[one-shot HSE06 on r2SCAN+rVV10 orbitals and geometries] free-standing (001) slab of monoclinic (P21/c) ZrO₂ with 6 cation layers, 2×1 cell, bare, doped with 2 N for O and 1 O vacancy per 54 Å² cell, dopants in the middle layers (remark: not checked against measurements; the doped film is only metastable): N solution energy E_sol (NH₃ as source, H₂O as by-product) = 2.959 eV per N
[PBEsol on r2SCAN+rVV10 geometries] free-standing (1̄11) slab of monoclinic (P21/c) Hf₀.₅Zr₀.₅O₂ with 6 cation layers, Hf and Zr in alternate planes, bare, doped with 1 N for O and 1 F for O per 44 Å² cell, dopants in the second cation layer (remark: not checked against measurements): solution energy of nitrogen for host + HF + NH₃ → N-doped host + H₂O = 1.444 eV per N, dopant-induced shift in the vacuum-level step ΔE_vac (dopant side minus far side) = 0.08 eV